Computed values

1. HfO4V in C2/m, (100) surface plane, film 12.1 angstroms in thickness: DFT (r2SCAN) highest spin magnetic moment among all atomic sites 0.796 μB
2. AlMg4Pt5 in P4/mmm: DFT (r2SCAN) length of lattice vector a 2.940 angstrom, lattice constant c 17.66 angstrom, mass density 11.96 g/cm^3, mean nearest-neighbor separation 2.695 angstrom, shortest interatomic contact 2.609 angstrom